First-principles data

We ran HSE06-D3(BJ) on the band of the O-H stretch of OH bonded to Si (one mode per cell) at the reacting site after the step O-HfCl3* + H2O2 → O-HfCl2(OOH)* + HCl (earlier: HfCl4 binds at O-H and loses Cl as HCl) on α-cristobalite SiO2(101) with 4.9 single silanols per nm² (1.6 nm² cell) (remark: the product may have lower forms) and found that its average length of the bonds undergoing the stretching vibration is 0.959 Å.